DFT results

| Compound | Symmetry | System | Method | Remark | Result |
|---|---|---|---|---|---|
| gaseous VO(NH2) | - | name: amidooxovanadium | ωB97M-V//ωB97X-D3(BJ) | - | V 4s share of the extra electron's orbital in the relaxed anion 53 %; V 3d share of the extra electron's orbital in the relaxed anion 24 %; O 2p share of the extra electron's orbital in the relaxed anion 6 %; share of the extra electron's orbital in the relaxed anion that lies outside the free atoms' occupied shells 15 %; root-mean-square radius of the extra electron's orbital in the relaxed anion 2.0 Å |
| single Ag atom on free-standing monolayer 1H-MoSe<sub>2</sub> with a V_MoSe3 vacancy complex (one Mo and three neighbouring Se, cut from the upper face) | - | - | HSE06+rVV10 on r2SCAN+rVV10 geometries | not checked against measurements; leaving the opening costs more | barrier to pass through the sheet from where it lands (from above) 0.14 eV; barrier to pass through the sheet from where it lands (from below) 0.06 eV; barrier to pass through the sheet from its deepest site 0.34 eV |
| In-Ga-Zn oxide (amorphous, 5:1:6 metal atomic ratio) | - | O atom (of a hydroxyl; neighbours Zn at 2.03 Å (which has 6 O), In at 2.16 Å (5 O); H at 0.968 Å; 0.97 Å from the defect) at interstitial H (charge -1; as a hydroxyl; nearest metals Zn at 2.5 Å, In at 2.6 Å, In at 2.6 Å, Ga at 2.7 Å and Zn at 2.9 Å) | LAK ΔSCF on r2SCAN geometries | a learned potential made the glass; it may ionize in a larger cell; metals trap two of the electrons, and in HSE06 such forms are almost never as stable as charge +1; without the cell's charged background, about 0.2 eV higher per unit of positive charge | core-level O 1s binding-energy shift (relative to its element's mean in the defect-free film) 0.63 eV |
| AlN | P63mc | wurtzite structure, in shear on (10-11) along [-12-10], other stresses relaxed | DFT (PBEsol) | - | true shear stress (at 1.4% shear strain) 1.66 GPa; true shear stress (at 3.5% shear strain) 4.13 GPa; true shear stress (at 7% shear strain) 8.06 GPa; true shear stress (at 10.5% shear strain) 11.6 GPa; true shear stress (at 14% shear strain) 14.7 GPa; true shear stress (at 17.5% shear strain) 17.2 GPa |
| C impurity at the coincidence interface of (111)-oriented Cu and (0001)-oriented Ti | - | A = 0.66 nm² per solute, coincidence lattice of 4:3 surface meshes, azimuthal rotation 30°, Ti strained by -0.6% and -0.6% | RPBE | the same calculation in r2SCAN missed its lab check; an idealized interface, with no sites tried inside the Ti; a lower, rearranged form isn't counted; the conductor would break within itself first | Rice-Wang change in the work of separation per solute atom (negative if embrittling) (solute on the Ti fracture surface) -0.82 eV |
| Al3 Hf1 | #139 | complex of one Hf atom on an Al site and one Al vacancy, D0_22 structure | DFT (r2SCAN) | this method missed its lab check on diffusion in compounds; its lowest form is Hf vacancy plus 2 × Hf on Al's site | migration barrier (in the basal plane) 1.86 eV; activation energy of diffusion, formation plus migration (in the basal plane, stoichiometric crystal at 300 °C) 4.31 eV; saddle-point energy relative to the unreconstructed defect (in the basal plane) 1.37 eV; migration barrier (along c) 2.13 eV; activation energy of diffusion, formation plus migration (along c, stoichiometric crystal at 300 °C) 4.58 eV; migration barrier counted from the lowest metastable state on its path (along c) 1.64 eV |
| 4H-SiC | - | Mn substituting for Si, 4H polytype, charge -1, spin 2, on the quasi-cubic site of Si, about Cs symmetry, nucleus: C with 3 Si at 1.83 to 1.87 Å and 1 Mn at 2.01 Å, 2.01 Å from the atom with the most spin | PBEsol on HSE06 geometries | - | isotropic ¹³C hyperfine coupling a -7.37 MHz; axial ¹³C hyperfine coupling b (A∥ = a + 2b) -1.11 MHz; net spin on the atom (in its Voronoi cell) 0.024 electrons |
| monoclinic HfO<sub>2</sub> | - | Cu in an interstitial position, N↑ − N↓ equivalent to 0 μB at q = +1 and 1 μB at q = 0 | DD-r2SCAN | one charge is never the lowest (negative U); the host also self-traps holes; such values missed their lab check | emission width at 0 K (hole capture at charge 0) 0.55 eV |
| gaseous WO2H(OiPr)⁻ | - | doublet, anion of: hydrido(isopropoxo)dioxotungsten | ωB97X-D3(BJ) | - | Hirshfeld charge on the W atom 0.47 e; Hirshfeld charge on each lone O on the central W -0.48 e; Hirshfeld charge on the lone H on the central W -0.16 e; Hirshfeld charge on the isopropoxo ligand -0.35 e; Hirshfeld spin population on the W atom 0.82; Hirshfeld spin population on each lone O on the central W 0.02 |
| reaction MoCp(CO)2(NO)* → MoCp(CO)2* + NO* on Mo(110) precovered with 1.1 (Cp) per nm² | - | cell cross-section 1.75 nm^2 | RPBE//rev-vdW-DF2 | it may split as it lands; only an estimate, as no saddle converged | activation barrier from the adsorbed reactant 0.44 eV |
| near-interface H_i at the GaN(0001)/pseudomorphic Al<sub>0.25</sub>Ga<sub>0.75</sub>N interface | - | 2.7 Å into the GaN from interface 1, the Ga face, (0001), of GaN against Al0.25Ga0.75N, bonded to 1 Ga + 1 N at charge +1, bonded to 3 Ga at charge -1 | hybrid DFT (HSE06) | one site in one model | net spin moment (charge state -1) 0.00 μB; length of the H atom's shortest bond, to Ga (charge state -1) 1.833 Å; intrinsic atomic orbital (IAO) charge of the H atom (charge state -1) -0.25 e |
| amorphous SiCN:H with a hydrogen content of 39 at.% (simulation cell Si<sub>36</sub>N<sub>22</sub>C<sub>28</sub>H<sub>54</sub>) | - | reaction Si-CH3 + HBr → Si-Br + CH4 of one molecule with one Si-CH3 bond, one typical scissile bond (1.87 Å), attack at Si bearing 1 H and 3 C, leaving-group C attached to 3 H and 1 Si at 105°, 113° and 114° to the scissile bond | PBE0-D3(BJ) on r2SCAN+rVV10 geometries | the same calculation in r2SCAN+rVV10 missed its lab check on reaction energies; the glass is a bond-switching model | reaction energy (from the free gas and the empty glass, with the by-product removed to the gas, negative if favourable) -1.21 eV |
| ordinary Hf–O bond in the vicinity of the interface of amorphous HfO<sub>2</sub> on amorphous InGaZn<sub>4</sub>O<sub>7</sub> | - | 0.9 Å into the amorphous HfO2 from interface 1, total charge 0, reaction: Hf-O + H2 → Hf-H + H-O | r2SCAN + transition-state theory with a kT/h prefactor | one path at one site in one model; not checked against measurements | log10 of the zero-point-corrected reverse rate per second (at 125 °C) 3.9; log10 of the zero-point-corrected reverse rate per second (at 400 °C) 7.8 |
| In-Ga-Zn oxide (amorphous, 3:1:1 metal atomic ratio) | - | Ga atom (bonded to 4 O; 3.59 Å from the defect) at an O vacancy holding one H (charge -1; as H on metal; the missing O was bonded to 2 In and 2 Zn; nearest metals Zn at 2.0 Å, In at 2.3 Å, In at 2.4 Å, Ga at 2.5 Å and Zn at 2.6 Å) | HSE06 on r2SCAN geometries | such values missed their lab check; a learned potential made the glass; it may ionize in a larger cell; metals trap two of the electrons, and in HSE06 such forms are almost never as stable as charge +1 | quadrupole coupling C_Q of ⁷¹Ga -13.6 MHz |
| gas-phase dissociation Se(SiMe3)F⁻ (rearranged) → Se(SiMe3) + F⁻ | - | - | ωB97M-V//ωB97X-D3(BJ) | not checked against measurements | dissociation energy at 0 K 2.01 eV |
| Si(110), with one F on each top Si atom | - | etch step (*Si)SiF3 + *Si-F → *Si-*Si + SiF4(g) (SiF4 leaving, with a neighbour's F; once the site has reacted with 2 F2), 1.25 nm² cell | RPBE//r2SCAN+rVV10 | r2SCAN+rVV10 missed its lab check on desorption; may include the relief of strain in an etched pit | reaction energy (to the separated products) -2.61 eV; desorption energy of the gaseous product -0.45 eV |